Calculated properties

Within HSE06 on r2SCAN+rVV10 geometries, a free-standing Hf$_{0.5}$Zr$_{0.5}$O$_{2}$ slab (parent phase: polar orthorhombic Pca21, orientation: (001), cation layers: 6) (polar axis c, Hf and Zr in alternate planes, with 1 HF taken up on each face per 26 Å² cell, faces named by its polarization as cut) (remark: not checked against measurements; the film left that phase as it relaxed, and what it became depends on the search; sensitive to the arrangement of H) is found to have a vacuum level at the polarization's positive face minus that at its negative face of 0.00 eV.

a free-standing ZrO$_{2}$ slab (parent phase: polar orthorhombic Pca21, orientation: (001), cation layers: 6) (polar axis c, with 2 NH3 taken up on each face per 27 Å² cell, faces named by its polarization as cut) was studied in r2SCAN+rVV10 (remark: not checked against measurements; the film left that phase as it relaxed, and what it became depends on the search; sensitive to the arrangement of H), where its vacuum level at the polarization's positive face minus that at its negative face equals -1.20 eV.

Within PBEsol on r2SCAN+rVV10 geometries, a free-standing HfO$_{2}$ slab (parent phase: polar orthorhombic Pca21, orientation: (111), cation layers: 8) (polar axis c, with 4 H2O taken up on each face per 45 Å² cell) (remark: not checked against measurements; some molecules are loosely bound and turn easily; sensitive to the arrangement of H) is found to have a vacuum level at the polarization's positive face minus that at its negative face of -2.82 eV.